Computed values

Calculations on CdSc2O4 in Pnma, No. 62 with r²SCAN yield a calculated least direct gap of 3.86 eV.
With Boltzmann equation in r2SCAN+rVV10, with Zn's mass set to 112.4, we obtain for CdZnAsI in Pna2_1, No. 33 (temperature: 300, mass of: Zn, mass: 112.4) a mean width of the phonons, as a share of their frequency, at 300 K by the Boltzmann equation in r2SCAN, with one element's mass changed of 8.90 %.
Calculations on SrGe5(P2Se6)3 in Pc, No. 7 with r2SCAN+rVV10 yield a density of 4.45 g/cm³, an energy above competing phases of 45 meV/atom and a cohesive energy of 3.40 eV/atom.
With r2SCAN, from the optical spectrum, we obtain for PtGe2 in Fm-3m (wavelength: 830, thickness: 10) a plasma energy of the free electrons of 6.23 eV.
Calculations on CdGa2GeAs4 in Pmn2_1, No. 31 with r2SCAN+rVV10 yield a bulk modulus of 69 GPa.
With HSE06+D3, we obtain for PF3 (trifluorophosphine) in Pnma, No. 62 an energy of formation of -2.43 eV per atom.
With the Boltzmann equation for a metal (r2SCAN, scaled by Ziman's formula, with PBEsol's spin-orbit correction), we obtain for Zr2Pd3Hg in P4mm, No. 99 a phonon-limited resistivity at 77 K by Ziman's formula in r2SCAN, with any correction for spin-orbit coupling of 4.72 μΩ cm.
With r²SCAN, we obtain for Tl2Ta4O11 in C2/c a density of 10.06 g/cm³, an energy above competing phases of 7 meV/atom and a cohesive energy of 6.69 eV/atom.
With optB86b-vdW, we obtain for Ba2N (dibarium nitride) in R-3m, No. 166 an energy of formation of -0.60 eV per atom.
Calculations on LiAuZn2 in Fm-3m, No. 225 with r²SCAN yield a root-mean-square Fermi velocity of 13.63 10⁵ m/s, a plasma frequency along a of 8.98 eV, a plasma frequency along b of 8.98 eV and a plasma frequency along c of 8.98 eV.
Calculations on the (11-2) surface of V3B8 in C2/m, No. 12 with PBEsol yield a surface energy of 2.65 J/m².
With r²SCAN, we obtain for LaPo (lanthanum polonide) in Fm-3m, No. 225 a volume of 36.7 Å³ per atom.
With r2SCAN+U, we obtain for Tl2NiMnO6 in Ibca a calculated least direct gap of 1.18 eV and a calculated band gap with spin-orbit coupling of 1.18 eV.
Calculations on PbBi3 in R-3m, No. 166 with r2SCAN+rVV10 yield a volume of 34.3 Å³ per atom.
With r2SCAN+rVV10, we obtain for the (10-1) surface of (NO)(B2F7) in P2_1, No. 4 a surface energy of 0.10 J/m².
With a thermal average over PBEsol's bands (fitted to HSE06's, with spin-orbit coupling), we obtain for InAl2Sb3 in Imm2, No. 44 (carriers: electrons) an electrons' conductivity mass on HSE06's bands of 0.206 mₑ.
With r²SCAN, we obtain for AlHf7N8 in P3m1, No. 156 a volume of 11.6 Å³ per atom.
Calculations on HgCd3As2Br2 in Pmma, No. 51 with HSE06 yield a calculated least direct gap of 1.84 eV.
With Boltzmann equation in PET-MAD, on a structure that the potential relaxed and DFT didn't, we obtain for YGeAsO6 in P312, No. 149 (temperature: 300) a share of the lattice thermal conductivity that is tunnelling between modes at 300 K by the Boltzmann equation in a learned potential of 1.86 %, a share of the heat-carrying phonons' scattering that is by four-phonon collisions at 300 K by the Boltzmann equation in a learned potential of 2.5 %, a free path beyond which half of the heat is carried at 300 K by the Boltzmann equation in a learned potential of 44.7 nm, a lattice thermal conductivity along a at 300 K by the Boltzmann equation in a learned potential of 16.86 W/(m K), a lattice thermal conductivity along b at 300 K by the Boltzmann equation in a learned potential of 16.86 W/(m K) and a lattice thermal conductivity along c at 300 K by the Boltzmann equation in a learned potential of 12.59 W/(m K).
Calculations on Mg3B4O in P-3m1, No. 164 (spin-orbit: if heavy) with linear response in r2SCAN yield an electron-phonon coupling λ of 0.64.
With r2SCAN+rVV10, without spin-orbit coupling, averaged at 300 K, over all directions, we obtain for KNbS2 in P6_3/mmc, No. 194 a mean hole mass of 0.55 mₑ.
Calculations on Ca2Ni3O8 in C2/m, No. 12 with r2SCAN+U+rVV10 yield a volume of 10.9 Å³ per atom.
With r²SCAN, we obtain for Ce2Ta3Nb3S12 in R32, No. 155 an energy of formation of -1.61 eV per atom.
With r2SCAN+rVV10, we obtain for Tl2PdAs4Se8 in P-1, No. 2 a density of 5.99 g/cm³, an energy above competing phases of 25 meV/atom and a cohesive energy of 3.10 eV/atom.